Calculated properties

At the r²SCAN+rVV10 level, amorphous tin aluminum tungsten oxide (Al/(Sn+Al+W) = 0.27, W/(Sn+Al+W) = 0.07) (remark: a learned potential made the glass) shows a density of 5.956 g/cm3, a Young's modulus of elasticity of 135.324 GPa, a cation coordination number (mean) of 5.612, a bond length (mean) of 2.000 angstrom and a formation energy per atom of -2.113 eV/atom.